Simulation summary

With PBEsol, we obtain for SrScF5 (Immm) a calculated band gap of 6.54 eV.
With MS-B86bl, we obtain for Pt8Cu3AgGa4 (Immm) (at 2.5 GPa) a calculated band gap of 0.00 eV.
Calculations on Zr2Ir3CuSi4 (P-4m2) ((001) biaxial strain, ε = +2%) with PBEsol yield a calculated band gap of 0.00 eV.
Calculations on Ta2SnS6 (P1) (Cm-type ordering) with rVV10 yield a calculated band gap of 0.22 eV.